With r2SCAN+rVV10, we obtain for a free-standing porous h-BN monolayer (one six-atom ring missing, 6 edge atoms capped with one H each) interacting with a single HCl molecule (saddle-point configuration for penetration) a pore dilation (average lateral displacement of the closest sheet atoms away from the guest species) of 0.22 angstrom.